crystal; system; method; remark; result
clean Cu(111); "reaction [C4H9S]* + HfCpCl3 → Cl* + [C4H9S]Hf(C5H5)Cl2 (HfCpCl3 = trichloro(cyclopentadienyl)hafnium) at a full inhibitor layer of butanethiol (bound by BuSH → C4H9S* + ½ H2; 6.1 per nm²), less one molecule per cell,, 1.48 nm² supercell, gas pressure 10 Pa"; transition-state theory on rev-vdW-DF2//r²SCAN+rVV10; "not checked against measurements; from a constrained structure, not a true saddle; the top may be a constrained point on the way into the layer; with estimated vibrations"; "Arrhenius activation energy referenced to the adsorbed state at 250 °C 2.09 eV; log10 of the rate constant from the adsorbed state in s⁻¹ at 250 °C -7.4; base-10 logarithm of the reactive sticking coefficient, 250 °C -21.5"
amorphous SiO2 with 4.1 OH per nm²; "reaction [C6H4N3]* + Hf(NMe2)4 → NMe2* + [C6H4N3]Hf(NMe2)3 (Hf(NMe2)4 = tetrakis(dimethylamido)hafnium) at a full inhibitor layer of benzotriazole (bound by benzotriazole + OH* → C6H4N3* + H2O; 2.1 per nm²), less one molecule per cell,, 1.45 nm² cell, gas at 10 Pa"; transition-state theory on ωB97M-V//r²SCAN+rVV10; "not checked against measurements; an unconfirmed saddle; one patch of a glass that a learned potential made; the reference layer relaxed to a lower form; the slab has a lower form; with estimated vibrations"; "Arrhenius activation energy referenced to the adsorbed state at 250 °C 0.16 eV; log10 of the rate constant from the adsorbed state in s⁻¹ at 250 °C 11.6; log10(k_−1/s⁻¹) for the reverse step at 250 °C 3.8; base-10 logarithm of the reactive sticking coefficient, 250 °C -0.1"
hydroxylated (-111) surface of monoclinic ZrO2, with 4.5 bridging OH groups per nm²; "reaction O-H* + Ru(EtCp)2 → O-Ru(EtCp)* + EtCpH (Ru(EtCp)2 = bis(ethylcyclopentadienyl)ruthenium) at a full inhibitor layer of acetic acid (bound by AcOH + OH* → C2H3O2* + H2O; 4.5 per nm²), less one molecule per cell,, 1.33 nm² supercell, gas pressure 10 Pa"; transition-state theory on ωB97M-V//r²SCAN+rVV10; "not checked against measurements; with estimated vibrations"; "Arrhenius activation energy referenced to the adsorbed state at 250 °C 3.40 eV; log10 of the rate constant from the adsorbed state in s⁻¹ at 250 °C -20.2; log10(k_−1/s⁻¹) for the reverse step at 250 °C 3.8; base-10 logarithm of the reactive sticking coefficient, 250 °C -26.8"
bare W(110); "reaction [C5H4N]* + Mo(NtBu)2(NMe2)2 → NMe2* + [C5H4N]Mo(NtBu)2(NMe2)* (Mo(NtBu)2(NMe2)2 = bis(tert-butylimido)bis(dimethylamido)molybdenum) at a full inhibitor layer of pyridine (bound by pyridine → C5H4N* + ½ H2; 4.7 per nm²), 1.48 nm² cell, gas at 10 Pa"; transition-state theory on rev-vdW-DF2//r²SCAN+rVV10; "not checked against measurements; from a constrained structure, not a true saddle; with estimated vibrations"; "Arrhenius activation energy referenced to the adsorbed state at 250 °C 5.49 eV; log10 of the rate constant from the adsorbed state in s⁻¹ at 250 °C -43.6; base-10 logarithm of the reactive sticking coefficient, 250 °C -58.4"
TiN(111) terminated by a full O overlayer where the next N plane would sit, with one H per three O; reaction O-H* + hexyne → O-(hexyne·H)* (hexyne = 3-hexyne), 0.93 nm² supercell, gas pressure 10 Pa; transition-state theory on r²SCAN+rVV10; "this method missed its lab check on sticking probabilities; a higher saddle may lie on the way; its electronic state is in doubt"; "Arrhenius activation energy referenced to the adsorbed state at 250 °C 0.80 eV; log10 of the forward prefactor in s⁻¹ at 250 °C, with the adsorbed state as the initial state 12.5; log10 of the rate constant from the adsorbed state in s⁻¹ at 250 °C 4.8; log10(k_−1/s⁻¹) for the reverse step at 250 °C 1.4; log10 of the site-normalized forward reaction rate in s⁻¹ at 250 °C, treating the reaction as irreversible -0.7"
amorphous Si3N4 film surface with NH2 and NH site densities of 4.3 and 4.3 nm⁻², respectively; "reaction [C2H3O2]* + Mo(cht)(CO)3 → [C2H3O2]Mo(cht)(CO)2* + CO (Mo(cht)(CO)3 = tricarbonyl(cycloheptatriene)molybdenum) at a full inhibitor layer of acetic acid (bound by AcOH + NH2* → C2H3O2* + NH3; 4.3 per nm²), 1.16 nm² supercell, gas pressure 10 Pa"; transition-state theory on ωB97M-V//r²SCAN+rVV10; "not checked against measurements; an unconfirmed saddle; its edge-sharing tetrahedra may be unusually reactive; one patch of a glass that a learned potential made; the slab has a lower form; with estimated vibrations"; "Arrhenius activation energy referenced to the adsorbed state at 250 °C 1.77 eV; log10 of the rate constant from the adsorbed state in s⁻¹ at 250 °C -4.0; log10(k_−1/s⁻¹) for the reverse step at 250 °C 7.2; base-10 logarithm of the reactive sticking coefficient, 250 °C -13.8"
amorphous HfO2 with 6.7 OH/nm²; reaction O-H* + Ru(tmm)(CO)3 → O-Ru(CO)3(tmm·H)* (Ru(tmm)(CO)3 = tricarbonyl(trimethylenemethane)ruthenium), 1.19 nm² supercell, gas pressure 10 Pa; transition-state theory on r²SCAN+rVV10; "this method missed its lab check on sticking probabilities; one patch of a glass that a learned potential made"; "Arrhenius activation energy referenced to the adsorbed state at 250 °C 1.12 eV; log10 of the forward prefactor in s⁻¹ at 250 °C, with the adsorbed state as the initial state 11.4; log10 of the rate constant from the adsorbed state in s⁻¹ at 250 °C 0.6; log10(k_−1/s⁻¹) for the reverse step at 250 °C 3.8; log10 of the site-normalized forward reaction rate in s⁻¹ at 250 °C, treating the reaction as irreversible -5.0"
clean Mo(110); "reaction Mo(NtBu)2(NMe2)2 → Mo(NtBu)(NMe2)2* + NtBu* (Mo(NtBu)2(NMe2)2 = bis(tert-butylimido)bis(dimethylamido)molybdenum) at a full inhibitor layer of acetic acid (bound by AcOH → C2H3O* + O* + ½ H2; 3.9 per nm²), 1.54 nm² supercell, gas pressure 10 Pa"; transition-state theory on rev-vdW-DF2//r²SCAN+rVV10; "not checked against measurements; an unconfirmed saddle; the inhibitors move aside, over an unknown barrier; with estimated vibrations"; "Arrhenius activation energy referenced to the adsorbed state at 250 °C 1.59 eV; log10 of the rate constant from the adsorbed state in s⁻¹ at 250 °C -5.8; log10(k_−1/s⁻¹) for the reverse step at 250 °C 0.2; log10 of the site-normalized forward reaction rate in s⁻¹ at 250 °C, treating the reaction as irreversible -14.6"
clean Ru(0001); "reaction HfCp(NMe2)3 → C11H22HfN3* + H* (by C-H scission; HfCp(NMe2)3 = (cyclopentadienyl)tris(dimethylamido)hafnium) at a full inhibitor layer of methanethiol (bound by MeSH → CH3S* + ½ H2; 6.3 per nm²), 1.57 nm² supercell, gas pressure 10 Pa"; transition-state theory on optB88-vdW//r²SCAN+rVV10; "not checked against measurements; an unconfirmed saddle; the inhibitors move aside, over an unknown barrier; with estimated vibrations"; "Arrhenius activation energy referenced to the adsorbed state at 250 °C 1.78 eV; log10 of the rate constant from the adsorbed state in s⁻¹ at 250 °C -8.8; base-10 logarithm of the reactive sticking coefficient, 250 °C -20.9"
amorphous Al2O3 with 7.2 OH per nm²; "reaction Mo(CO)6 → Mo(CO)5* + CO at a full inhibitor layer of bis(dimethylamino)dimethylsilane (bound by SiMe2(NMe2)2 + H* → SiC4H12N* + C2H7N; 1.8 per nm²), less one molecule per cell,, 1.11 nm² cell, gas at 10 Pa"; transition-state theory on optB88-vdW//r²SCAN+rVV10; "not checked against measurements; an unconfirmed saddle; one patch of a glass that a learned potential made; the slab has a lower form; with estimated vibrations"; "Arrhenius activation energy referenced to the adsorbed state at 250 °C 1.08 eV; log10 of the rate constant from the adsorbed state in s⁻¹ at 250 °C 1.7; log10(k_−1/s⁻¹) for the reverse step at 250 °C 6.3; base-10 logarithm of the reactive sticking coefficient, 250 °C -6.9"
bare TiSi2 (C54) (001); "reaction Hf(OtBu)4 → C16H35HfO4* + H* (by C-H scission; Hf(OtBu)4 = tetrakis(tert-butoxo)hafnium), 1.57 nm² supercell, gas pressure 10 Pa"; transition-state theory on rev-vdW-DF2//r²SCAN+rVV10; "this method missed its lab check on sticking probabilities; the slab has a lower form; with estimated vibrations"; "Arrhenius activation energy referenced to the adsorbed state at 250 °C 0.68 eV; log10 of the rate constant from the adsorbed state in s⁻¹ at 250 °C 5.6; log10(k_−1/s⁻¹) for the reverse step at 250 °C 10.1; base-10 logarithm of the reactive sticking coefficient, 250 °C 0.0"
disordered RuO2 layer on Ru(0001), with 3.8 OH per nm² (a model of ruthenium's native oxide); "reaction [C4H12NSi]* + Ru(tmm)(CO)3 → [C4H12NSi]Ru(tmm)(CO)2* + CO (Ru(tmm)(CO)3 = tricarbonyl(trimethylenemethane)ruthenium) at a full inhibitor layer of bis(dimethylamino)dimethylsilane (bound by SiMe2(NMe2)2 + H* → SiC4H12N* + C2H7N; 1.9 per nm²), 1.57 nm² cell, gas at 10 Pa"; transition-state theory on optB88-vdW//r²SCAN+rVV10; "not checked against measurements; an unconfirmed saddle; its electronic state is in doubt; one patch of a glass that a learned potential made; with estimated vibrations"; "Arrhenius activation energy referenced to the adsorbed state at 250 °C 1.95 eV; log10 of the rate constant from the adsorbed state in s⁻¹ at 250 °C -6.3; log10(k_−1/s⁻¹) for the reverse step at 250 °C 6.7; base-10 logarithm of the reactive sticking coefficient, 250 °C -17.9"
Si0.5Ge0.5(100)-(2×1), with one H on each dimer atom; reaction Ge-H* + BCl3 → Ge-Cl* + BHCl2, 1.22 nm² cell, gas at 10 Pa; transition-state theory on rev-vdW-DF2//r²SCAN+rVV10; "this method missed its lab check on sticking probabilities; one random arrangement of the alloy"; "Arrhenius activation energy referenced to the adsorbed state at 250 °C 0.40 eV; log10 of the rate constant from the adsorbed state in s⁻¹ at 250 °C 7.8; log10(k_−1/s⁻¹) for the reverse step at 250 °C 8.1; base-10 logarithm of the reactive sticking coefficient, 250 °C -5.9"
Si(100)-(2×1), with one H on each dimer atom; reaction Si-H* + Hf(MeCp)2Me(OMe) → Si-Hf(MeCp)2(OMe)* + CH4 (Hf(MeCp)2Me(OMe) = methoxo(methyl)bis(methylcyclopentadienyl)hafnium), 1.18 nm² cell, gas at 10 Pa; transition-state theory on ωB97M-V//r²SCAN+rVV10; "r2SCAN+rVV10 missed its lab check on sticking probabilities; with estimated vibrations"; "Arrhenius activation energy referenced to the adsorbed state at 250 °C 1.66 eV; log10 of the rate constant from the adsorbed state in s⁻¹ at 250 °C -2.7; log10(k_−1/s⁻¹) for the reverse step at 250 °C -2.6; base-10 logarithm of the reactive sticking coefficient, 250 °C -14.2"
wurtzite CoO(0001) with 5.7 bridging OH per nm² (a model of cobalt's native oxide); "reaction MoCl5 → MoCl4* + Cl* at a full inhibitor layer of aniline (bound by aniline + OH* → C6H6N* + H2O; 3.6 per nm²), 1.40 nm² cell, gas at 10 Pa"; transition-state theory on HSE06-D3(BJ)//r²SCAN+rVV10; "not checked against measurements; from a constrained structure, not a true saddle; its electronic state is in doubt; the adsorbed precursor is ionized, so this holds only at about one per cell; the rate leaves out the wait in a deeper state, so may be far too fast; the top may be a constrained point on the way into the layer; with estimated vibrations"; "Arrhenius activation energy referenced to the adsorbed state at 400 °C 0.79 eV; log10 of the rate constant from the adsorbed state in s⁻¹ at 400 °C 6.6; log10 of the site-normalized forward reaction rate in s⁻¹ at 400 °C, treating the reaction as irreversible 4.1"